DFT results

| Crystal | Symmetry | Functional | zz component of the Pd electric-field-gradient tensor in its principal axis system [×10²¹ V/m²] | EFG asymmetry parameter η at the Pd site | Size of the Pd NMR quadrupolar coupling C_Q [MHz] | Highest pure quadrupole resonance frequency of palladium [MHz] |
|---|---|---|---|---|---|---|
| WNiPd | Cmcm | r2SCAN | 3.60 | 0.88 | 57.4 | 15.5 |